{"formula": "gas-phase reaction GaCl2(NHiPr) → GaCl2 + NHiPr", "xc": "a collision-limit estimate on CCSD(T)//PBE0-D3(BJ)", "remark": "not checked against measurements", "log10 k∞ (s⁻¹), upper bound, 200 °C": -18.9, "log10 k∞ (s⁻¹), upper bound, 300 °C": -12.1, "log10 k∞ (s⁻¹), upper bound, 400 °C": -7.3}
{"formula": "gas-phase reaction Nb(SiMe3)Cl4 → NbCl4 + SiMe3", "xc": "a collision-limit estimate on PBE0-D3(BJ)", "remark": "not checked against measurements", "log10 k∞ (s⁻¹), upper bound, 200 °C": 2.4, "log10 k∞ (s⁻¹), upper bound, 300 °C": 5.3, "log10 k∞ (s⁻¹), upper bound, 400 °C": 7.3}
{"formula": "the gas-phase reaction SeMe(OEt) → SeMe + OEt", "xc": "a collision-limit estimate on CCSD(T)//PBE0-D3(BJ)", "remark": "not checked against measurements", "log10 k∞ (s⁻¹), upper bound, 200 °C": -6.2, "log10 k∞ (s⁻¹), upper bound, 300 °C": -1.8, "log10 k∞ (s⁻¹), upper bound, 400 °C": 1.2}
{"formula": "gas-phase reaction Cu(acac)(PF3) → Cu(acac) + PF3", "case": "acac: acetylacetonato", "xc": "a collision-limit estimate on r²SCAN-D4//PBE0-D3(BJ)", "remark": "not checked against measurements", "log10 k∞ (s⁻¹), upper bound, 200 °C": -1.7, "log10 k∞ (s⁻¹), upper bound, 300 °C": 1.7, "log10 k∞ (s⁻¹), upper bound, 400 °C": 4.1}
{"formula": "gas-phase reaction Fe(C4H6)(CO)3 → Fe(CO)3 + butadiene", "case": "C4H6: butadiene", "xc": "a collision-limit estimate on ωB97M(2)//PBE0-D3(BJ)", "remark": "not checked against measurements; far from the other functionals", "log10 k∞ (s⁻¹), upper bound, 200 °C": -23.1, "log10 k∞ (s⁻¹), upper bound, 300 °C": -15.3, "log10 k∞ (s⁻¹), upper bound, 400 °C": -9.9}
{"formula": "gas-phase reaction SbMe2(OH) → SbMe2 + OH", "xc": "a collision-limit estimate on ωB97M-V//PBE0-D3(BJ)", "remark": "not checked against measurements", "log10 k∞ (s⁻¹), upper bound, 200 °C": -20.5, "log10 k∞ (s⁻¹), upper bound, 300 °C": -13.9, "log10 k∞ (s⁻¹), upper bound, 400 °C": -9.2}
{"formula": "gas-phase reaction [NbH5]2 → 2 NbH5", "xc": "a collision-limit estimate on CCSD(T)//PBE0-D3(BJ)", "remark": "not checked against measurements", "log10 k∞ (s⁻¹), upper bound, 200 °C": -14.1, "log10 k∞ (s⁻¹), upper bound, 300 °C": -8.4, "log10 k∞ (s⁻¹), upper bound, 400 °C": -4.3}
{"formula": "gas-phase reaction GaMe2(Me-amd) → GaMe2 + Me-amd", "case": "Me-amd: N,N'-dimethylacetamidinato", "xc": "a collision-limit estimate on CCSD(T)//PBE0-D3(BJ)", "remark": "not checked against measurements; the program warned about an electronic state", "log10 k∞ (s⁻¹), upper bound, 200 °C": -28.1, "log10 k∞ (s⁻¹), upper bound, 300 °C": -19.7, "log10 k∞ (s⁻¹), upper bound, 400 °C": -13.9}
{"formula": "gas-phase reaction Cu(hfac)(vtms) → Cu(vtms) + hfac", "case": "hfac: hexafluoroacetylacetonato, vtms: vinyltrimethylsilane", "xc": "a collision-limit estimate on PBE0-D3(BJ)", "remark": "not checked against measurements", "log10 k∞ (s⁻¹), upper bound, 200 °C": -32.0, "log10 k∞ (s⁻¹), upper bound, 300 °C": -22.6, "log10 k∞ (s⁻¹), upper bound, 400 °C": -16.0}
{"formula": "the gas-phase reaction ZnHEt → ZnH + Et", "xc": "a collision-limit estimate on ωB97M-V//PBE0-D3(BJ)", "remark": "not checked against measurements", "log10 k∞ (s⁻¹), upper bound, 200 °C": -12.7, "log10 k∞ (s⁻¹), upper bound, 300 °C": -7.3, "log10 k∞ (s⁻¹), upper bound, 400 °C": -3.6}
{"formula": "the gas-phase reaction Al(iPrCp)3 → Al(iPrCp)2 + iPrCp", "xc": "a collision-limit estimate on ωB97M(2)//PBE0-D3(BJ)", "remark": "not checked against measurements", "log10 k∞ (s⁻¹), upper bound, 200 °C": -8.9, "log10 k∞ (s⁻¹), upper bound, 300 °C": -3.5, "log10 k∞ (s⁻¹), upper bound, 400 °C": 0.3}
{"formula": "the gas-phase reaction Rh(MeCp)(chd) → Rh(MeCp) + chd", "case": "chd: 1,3-cyclohexadiene", "xc": "a collision-limit estimate on r²SCAN-D4//PBE0-D3(BJ)", "remark": "not checked against measurements", "log10 k∞ (s⁻¹), upper bound, 200 °C": -18.2, "log10 k∞ (s⁻¹), upper bound, 300 °C": -11.3, "log10 k∞ (s⁻¹), upper bound, 400 °C": -6.5}
{"formula": "gas-phase reaction Zr(nBu)(NMe2)3 → Zr(NMe2)3 + nBu", "xc": "a collision-limit estimate on ωB97M-V//PBE0-D3(BJ)", "remark": "not checked against measurements", "log10 k∞ (s⁻¹), upper bound, 200 °C": -12.5, "log10 k∞ (s⁻¹), upper bound, 300 °C": -6.8, "log10 k∞ (s⁻¹), upper bound, 400 °C": -2.8}
{"formula": "the gas-phase reaction GaCl2I → GaClI + Cl", "xc": "a collision-limit estimate on PBE0-D3(BJ)", "remark": "not checked against measurements", "log10 k∞ (s⁻¹), upper bound, 200 °C": -25.4, "log10 k∞ (s⁻¹), upper bound, 300 °C": -18.0, "log10 k∞ (s⁻¹), upper bound, 400 °C": -12.8}
{"formula": "gas-phase reaction TeMeCl → TeMe + Cl", "xc": "a collision-limit estimate on PBE0-D3(BJ)", "remark": "not checked against measurements; spin-orbit coupling is treated only roughly", "log10 k∞ (s⁻¹), upper bound, 200 °C": -13.0, "log10 k∞ (s⁻¹), upper bound, 300 °C": -8.0, "log10 k∞ (s⁻¹), upper bound, 400 °C": -4.4}
{"formula": "gas-phase reaction InMe2Br → InMe2 + Br", "xc": "a collision-limit estimate on r²SCAN-D4//PBE0-D3(BJ)", "remark": "not checked against measurements", "log10 k∞ (s⁻¹), upper bound, 200 °C": -23.7, "log10 k∞ (s⁻¹), upper bound, 300 °C": -16.6, "log10 k∞ (s⁻¹), upper bound, 400 °C": -11.7}